Computed values

RPBE predicts that the (10-110) surface of Fe2Co2Al (R-3m, no. 166) (slab: large) has an Ead of H using RPBE of -0.65 eV, a RPBE adsorption energy of CH3 of 0.47 eV and a H adsorption energy minus CH3 adsorption energy (RPBE) of -1.12 eV. r²SCAN predicts that the (100) surface of CuSbSe (Pnma, no. 62) has a γ_surf of 0.4 J/m2.